With r2SCAN + spin-orbit coupling, we obtain for LiTlPb2Cl6 in R3 a valence spin splitting of 4 meV, a valence spin splitting coefficient α of 0.14 eV Å, a conduction spin splitting of 290 meV and a conduction spin splitting coefficient α of 1.1 eV Å.
With DFT-r2SCAN, we obtain for SrZnIn in C2/m a mean Bader basin volume (Sr) of 20.8 Å³, a mean Bader basin volume (Zn) of 25.6 Å³ and a mean Bader basin volume (In) of 33.3 Å³.
Calculations on Mg2VN3 in Cmc2_1 with DFT-r2SCAN yield an electron mass (along c) of 0.74 m_e, an electron mass (along b) of 2.5 m_e and an electron mass (along a) of 3.1 m_e.
With DFT-r2SCAN, we obtain for Ta2Nb2Mn in I4/mmm a width of hyperbolic range of 0.00 eV and a mean interband ε2 from 800 to 2500 nm of 39.
Calculations on MgRhIn5 in P4/mmm with DFT-r2SCAN yield a nearest neighbours (Rh–In) of 2.75 Å, a nearest neighbours (In–In) of 3.06 Å and a nearest neighbours (Mg–In) of 3.20 Å.
Calculations on Co5Ge7 in I4mm with DFT-r2SCAN yield an absorption of a small sphere in water (400 to 700 nm) of 11 μm²/μm³ and an absorption of a small sphere in water (700 to 1350 nm) of 4.4 μm²/μm³.
Calculations on Zr4ReZn3 in P4/mmm with DFT-r2SCAN yield a states at the Fermi level of 0.40 per eV per atom.
With DFT-r2SCAN, we obtain for CoRh3Pt12 in P4/mmm a nearest neighbours (Co–Pt) of 2.73 Å, a nearest neighbours (Pt–Pt) of 2.73 Å and a nearest neighbours (Rh–Pt) of 2.75 Å.
Calculations on YScGeO5 in C2/c with DFT-r2SCAN yield a distance to the next valence band of 0.12 eV.
Calculations on Y3MgPt12 in P4/mmm with DFT-r2SCAN yield a reflectance (450 nm) of 67 %, a reflectance (550 nm) of 58 %, a reflectance (633 nm) of 50 % and a reflectance (650 nm) of 49 %.
With DFT-r2SCAN, we obtain for ordered Ga0.625Al0.375 in C2/m an absorption of a small sphere in water (400 to 700 nm) of 1.5 μm²/μm³ and an absorption of a small sphere in water (700 to 1350 nm) of 0.51 μm²/μm³.
With DFT-HSE06, we obtain for CuBrCl in Cm a sizes of the largest moments within atomic spheres (Cu) of 0.60 μB, a sizes of the largest moments within atomic spheres (Br) of 0.17 μB and a sizes of the largest moments within atomic spheres (Cl) of 0.13 μB.
With r2SCAN+rVV10, we obtain for Ga4HCl6 in Pmn2_1 a shear modulus of 7.9 GPa, a Young's modulus of 20.4 GPa, a Poisson ratio of 0.30, a density of 3.15 g/cm³, a hydrostatic bulk modulus of 16.6 GPa and a universal anisotropy index of 0.25.
With r2SCAN+rVV10, we obtain for P2Te4O13 in P21/c a gap slope with pressure of 60.8 meV/GPa, a computed gap slope with log volume of -3.06 eV, a computed least direct gap slope with log volume of -3.06 eV and a hydrostatic bulk modulus of 50.3 GPa.
Calculations on K2NaPO4 in I-4 with DFT-r2SCAN yield a hole mass (in the ab plane) of 9.6 m_e.
With r2SCAN+rVV10, we obtain for C12H14CdCl4N2 in P2_1/c an electron mass within layers of 5.7 m_e, an electron density of states mass of 8.4 m_e, an effective density of conduction states at 300 K of 6.1e+20 per cm³, a distance to the next conduction band of 0.00 eV, a hole mass of 20 m_e and a hole mass within layers of 18 m_e.